Formula	System	Method	Remark	Result
hydroxylated monoclinic HfO2(-111), with 2.3 terminal OH and 2.3 bridging OH per nm²	C atom (in C4H12GaN2; bonded to 3 H and N; one of 4 alike) of the adsorbed product of the step O-H* + Ga(NMe2)3 → O-Ga(NMe2)2* + HNMe2, coverage 0.76 per nm²	HSE06 ΔSCF on r2SCAN+rVV10 geometries	its lab check passed, but had no case like this; the product may have lower forms	BE(C 1s) relative to E_vac of the surface prior to adsorption (single-line experimental calibration) 290.54 eV
bare Cu(100)	C atom (in CH3; bonded to 3 H, and to 2 Cu of the surface) of the adsorbed product of the step AlMe3 → AlMe2* + Me*, coverage 0.99 per nm²	RPBE ΔSCF on r2SCAN+rVV10 geometries	its lab check passed, but had no case like this; the product may have lower forms	BE(C 1s) relative to the Fermi edge with single-line experimental calibration 283.39 eV
β-Si3N4(0001) surface with 6.0 NH2 and 6.0 NH groups per nm²	C atom (in a molecule with no bond to the surface; bonded to 3 H and C; one of 6 alike) of intact adsorbed SiH2(NHtBu)2, coverage 0.67 per nm²	r2SCAN ΔSCF on r2SCAN+rVV10 geometries	its lab check passed, but had no case like this	BE(C 1s) relative to E_vac of the surface prior to adsorption (single-line experimental calibration) 288.97 eV
clean Ge(100)-p(2×2) surface with asymmetric dimers	C atom (in C6H18N3Sn; bonded to 3 H and N; one of 6 alike) of the adsorbed product of the step Sn(NMe2)4 → Sn(NMe2)3* + NMe2*, coverage 0.78 per nm²	r2SCAN ΔSCF on r2SCAN+rVV10 geometries	its lab check passed, but had no case like this; the product may have lower forms	BE(C 1s) relative to E_vac of the surface prior to adsorption (single-line experimental calibration) 290.83 eV
Si0.5Ge0.5(100) with Si–OH and Ge–H on every dimer, alternating sides along the dimer row	C atom (in C6H18N3Ti; bonded to 3 H and N; one of 6 alike) of the adsorbed product of the step O-H* + Ti(NMe2)4 → O-Ti(NMe2)3* + HNMe2, coverage 0.82 per nm²	PBEsol ΔSCF on r2SCAN+rVV10 geometries	its lab check passed, but had no case like this; one random arrangement of the alloy; the product may have lower forms	BE(C 1s) relative to E_vac of the surface prior to adsorption (single-line experimental calibration) 290.06 eV
uncovered (111) face of palladium	C atom (in C2H5; bonded to 3 H and C) of the adsorbed product of the step ZnEt2 → ZnEt* + Et*, coverage 0.95 per nm²	PBEsol ΔSCF on r2SCAN+rVV10 geometries	its lab check passed, but had no case like this; the product may have lower forms	BE(C 1s) relative to the Fermi edge with single-line experimental calibration 283.75 eV
bare bixbyite In2O3(111)	C atom (bonded to 3 H and Si; C-Si 1.86 Å) of intact adsorbed SiMe3(NMe2), coverage 0.56 per nm²	r2SCAN ΔSCF on r2SCAN+rVV10 geometries	its lab check passed, but had no case like this	BE(C 1s) relative to E_vac of the surface prior to adsorption (single-line experimental calibration) 289.17 eV
clean monoclinic ZrO2(-111) slab	C atom (bonded to 2 H, C and Ga; C-C 1.53 Å, C-Ga 2.00 Å) of intact adsorbed GaEt3, coverage 0.75 per nm²	r2SCAN ΔSCF on r2SCAN+rVV10 geometries	its lab check passed, but had no case like this	BE(C 1s) relative to E_vac of the surface prior to adsorption (single-line experimental calibration) 288.57 eV
hydroxylated (0001) surface of hexagonal La2O3 with 10.0 OH groups per nm²	C atom (in C4H10AlO; bonded to 3 H and Al) of the adsorbed product of the step O-H* + AlMe2(OiPr) → O-AlMe(OiPr)* + CH4, coverage 0.83 per nm²	PBEsol ΔSCF on r2SCAN+rVV10 geometries	its lab check passed, but had no case like this; one of several forms of this termination; the surface is metastable, as it has a lower form; the product may have lower forms; a little less sure, as it converged slowly	BE(C 1s) relative to E_vac of the surface prior to adsorption (single-line experimental calibration) 287.72 eV
Ir(111)-(2×2) with 0.25 ML of O in fcc sites	C atom (in CO; bonded to O, and to Ir of the surface) of reacted Cr(CO)6 (split into C4CrO4 (on Ir), CO2 (with O from the slab, with no bond to the surface) and CO (on Ir)), coverage 0.98 per nm²	r2SCAN ΔSCF on r2SCAN+rVV10 geometries	its lab check passed, but had no case like this; other products may be lower	BE(C 1s) relative to the Fermi edge with single-line experimental calibration 286.12 eV
fluorinated wurtzite ZnO(0001), with 5.6 bridging F per nm²	C atom (in C2H3O2; bonded to 2 O and C) of reacted acetic acid (split into C2H3O2 (on Zn) and H (on F)), coverage 0.92 per nm²	HSE06 ΔSCF on r2SCAN+rVV10 geometries	its lab check passed, but had no case like this; the slab has an unscreened polarization field; the slab's own field lowers the top's lines by roughly 0.2 eV against the substrate's; other products may be lower; less sure, as electrons probably drifted into a level that the hole pulls down	BE(C 1s) relative to E_vac of the surface prior to adsorption (single-line experimental calibration) 294.24 eV
Ru(0001)-p(2×2)-O (θ = 1/4, hcp sites)	C atom (bonded to F, and to 3 Ru of the surface) of intact adsorbed CF, coverage 0.99 per nm²	RPBE ΔSCF on r2SCAN+rVV10 geometries	its lab check passed, but had no case like this; at best metastable, as a reacted form is lower	BE(C 1s) relative to the Fermi edge with single-line experimental calibration 284.97 eV
α-cristobalite SiO2(101) slab with single (Q3) silanols at a coverage of 4.9 nm⁻²	C atom (in C3H7O2V; bonded to 3 H and C; one of 2 alike) of the adsorbed product of the step O-VO(OiPr)2* + H → O-VO(OiPr)* + iPrOH (earlier: VO(OiPr)3 binds at O-H and loses OiPr as iPrOH), coverage 0.61 per nm²	r2SCAN ΔSCF on r2SCAN+rVV10 geometries	its lab check passed, but had no case like this; the product may have lower forms	BE(C 1s) relative to E_vac of the surface prior to adsorption (single-line experimental calibration) 289.95 eV
amorphous InGaZnO4 with 6.9 OH per nm²	C atom (in C12H29N3Ta; bonded to N and 3 C) of the adsorbed product of the step O-H* + Ta(NtBu)(NEt2)3 → O-Ta(NtBu)(NEt2)2* + HNEt2, coverage 0.86 per nm²	PBEsol ΔSCF on r2SCAN+rVV10 geometries	its lab check passed, but had no case like this; one small patch, and a learned potential made the glass; the surface is metastable, as it has a lower form; the product may have lower forms	BE(C 1s) relative to E_vac of the surface prior to adsorption (single-line experimental calibration) 290.38 eV
hydroxyl-terminated beta-Ga2O3 (010) surface carrying 5.8 OH/nm² at terminal sites and 5.8 OH/nm² at bridging sites	C atom (in C2H5O; bonded to 3 H and C) of the adsorbed product of the step OH* + EtOH → OEt* + H2O, coverage 0.73 per nm²	r2SCAN ΔSCF on r2SCAN+rVV10 geometries	its lab check passed, but had no case like this; the product may have lower forms	BE(C 1s) relative to E_vac of the surface prior to adsorption (single-line experimental calibration) 289.65 eV
clean, symmetrically dimerized (2×1) diamond(100) surface	surface C atom (bonded to H and 3 C; 0.1 Å above the adsorbate-free surface's top heavy atom) beside reacted acetic acid (split into C2H3O2 (on C) and H (on C)), coverage 0.99 per nm²	HSE06 ΔSCF on r2SCAN+rVV10 geometries	other products may be lower	BE(C 1s) relative to E_vac of the surface prior to adsorption (single-line experimental calibration) 290.31 eV; C 1s BE shift from the substrate signal -0.69 eV
bare Co(0001)	C atom (in CH3Al; bonded to 3 H and Al) of reacted AlMeCl2 (split into CH3Al (on Co) and 2 × Cl (on Co)), coverage 1.19 per nm²	r2SCAN ΔSCF on r2SCAN+rVV10 geometries	its lab check passed, but had no case like this; other products may be lower; the hole is probably overscreened in this small cell	BE(C 1s) relative to the Fermi edge with single-line experimental calibration 283.49 eV
surface-hydroxylated (0001) α-Al2O3 (areal density of bridging OH = 15.3 nm⁻²)	C atom (in C4H10AlO4; bonded to 3 H and O) of the adsorbed product of the step O-AlMe(OiPr)* + O3 → O-Al(OiPr)(OOOMe)* (earlier: AlMe2(OiPr) monomer binds at O-H and loses Me as CH4), coverage 0.73 per nm²	HSE06 ΔSCF on r2SCAN+rVV10 geometries	its lab check passed, but had no case like this; the product may have lower forms	BE(C 1s) relative to E_vac of the surface prior to adsorption (single-line experimental calibration) 291.01 eV
bare W(110)	C atom (bonded to H, O and C, and to 2 W of the surface) of intact adsorbed benzaldehyde, coverage 0.88 per nm²	PBEsol ΔSCF on r2SCAN+rVV10 geometries	its lab check passed, but had no case like this	BE(C 1s) relative to the Fermi edge with single-line experimental calibration 285.93 eV
clean (100) surface of TiN	C atom (bonded to 2 H, N and C; C-N 1.45 Å, C-C 1.53 Å) of intact adsorbed Hf(NEtMe)4, coverage 0.56 per nm²	r2SCAN ΔSCF on r2SCAN+rVV10 geometries	its lab check passed, but had no case like this; the hole is probably overscreened in this small cell; a charge-transfer final state, so the main line may lie higher	BE(C 1s) relative to the Fermi edge with single-line experimental calibration 287.02 eV
clean (10-10) surface of GaN	C atom (bonded to 2 O, and to N of the surface) of intact adsorbed CO2, coverage 1.01 per nm²	r2SCAN ΔSCF on r2SCAN+rVV10 geometries	its lab check passed, but had no case like this; less sure, as electrons probably drifted into a level that the hole pulls down	BE(C 1s) relative to E_vac of the surface prior to adsorption (single-line experimental calibration) 293.72 eV
(2×1)-reconstructed Si(100) surface with each dimer atom capped by one Cl	C atom (bonded to 2 H, and to Cl and Si of the surface) of intact adsorbed CH2, coverage 0.85 per nm²	PBEsol ΔSCF on r2SCAN+rVV10 geometries	at best metastable, as a reacted form is lower; less sure, as electrons probably drifted into a level that the hole pulls down	BE(C 1s) relative to E_vac of the surface prior to adsorption (single-line experimental calibration) 290.95 eV
clean (100) surface of MgO	C atom (in CH3; bonded to 3 H, and to Mg of the surface) of the adsorbed product of the step AlMe3 → AlMe2* + Me*, coverage 0.71 per nm²	HSE06 ΔSCF on r2SCAN+rVV10 geometries	its lab check passed, but had no case like this; the product may have lower forms	BE(C 1s) relative to E_vac of the surface prior to adsorption (single-line experimental calibration) 285.84 eV